| Crystal | Symmetry | Case | Method | Theoretical band gap [eV] |
|---|---|---|---|---|
| Al-Nb-Mo-W compound AlNb<sub>2</sub>MoW<sub>2</sub> | C2/m | - | HSE06 | 0.00 |
| Cd<sub>3</sub>Ga<sub>3</sub>SSb<sub>3</sub>Se<sub>2</sub> | Cm | - | HISS | 1.30 |
| Hf-V-Pt compound Hf<sub>2</sub>V<sub>3</sub>Pt | R-3m | - | HSEsol+SOC | 0.00 |
| 9R-barium metasilicate | - | +2.4% isotropic strain within the (11-20) plane | HSE12+SOC | 5.49 |
| IrRu3 | Pmmm | - | HSE06 | 0.00 |
| Li-Zr-Rh-Sn compound LiZrRhSn | F-43m | -2.25% (001) biaxial strain, out-of-plane dimension fixed | MVS | 1.48 |
| scandium aluminum oxide Sc<sub>3</sub>AlO | Pmmm | at the lattice parameters of Sc<sub>3</sub>InO | HISS | 0.00 |
| palladium nickel germanide PdNiGe | P4/nmm | -1% uniaxial strain parallel to [001] | rMS-RPBEl | 0.00 |